Calculated properties

With Stillinger-Weber (force field), we obtain for Cd2Zn3SSe4 in R3m, #160 a VRH shear modulus G of 32.46 GPa, an E_Hill of 83.31 GPa, a C11 of 115.9 GPa, a C12 of 43.48 GPa, a C13 of 37.77 GPa and a C33 of 107.8 GPa.
Calculations on scheelite-type HfSiO4 in I41/a, #88 (+2.4% biaxial strain in the (110) plane, other dimensions held) with r²SCAN yield a mean nearest-neighbour (NN) spacing of 1.742 Å, a minimum first-shell coordination distance d_min of Si of 1.661 Å and a longest Si–X distance (X = first-shell neighbor) of 1.670 Å.